Computed values

compound & case & functional & remark & result \\
\hline
bixbyite diindium trioxide & Mg-on-In substitution adjacent to a Zr-on-In substitution, charge 0, on the In site with 6 O at 2.18 Å and the In site with 6 O at 2.13 to 2.23 Å, atom: Zr with 6 O at 2.05 to 2.20 Å, part of the defect & r2SCAN ΔSCF & such values missed their lab check, which had only other elements & Zr 3d binding energy minus that of zirconium substituting for indium in charge state +1 -0.43 eV; initial-state component of the Zr 3d XPS chemical shift, referenced to zirconium substituting for indium in the +1 charge state -0.44 eV; final-state contribution to the Zr 3d core-level shift relative to Zr on the In site in charge state +1 0.01 eV \\
TiN(001)/a-ZrO$_2$/TiN(001) MIM structure with 5.2 added oxygen atoms per nm² & Zr atom (bonded to 5 O at 2.05 to 2.18 Å and 1 N at 2.72 Å; 2.4 Å from the defect's centre; 2.7 Å into the amorphous ZrO2 from the electrode's outer plane) at an O vacancy (1.9 Å into the amorphous ZrO2 from the electrode's outer plane) in a stack & PBEsol ΔSCF on r2SCAN geometries & atoms' shifts narrowly missed their lab check; one small model of the interface; a lower structure may be missing; a final state screened by an electron from the metal, up to 1 eV under the poorly screened one; the shift's zero is unsure by a few tenths of an eV & Zr 3d core-level shift relative to the mean binding energy 3 to 5.5 Å from the metal in defect-free amorphous ZrO$_2$ -0.21 eV; Zr 3d initial-state BE shift relative to the average for atoms between 3 and 5.5 Å from the metal in pristine amorphous ZrO$_2$ 0.48 eV; final-state term of ΔE$_B$(Zr 3d) relative to the mean E$_B$ at 3–5.5 Å from the metal in defect-free amorphous ZrO$_2$ -0.69 eV \\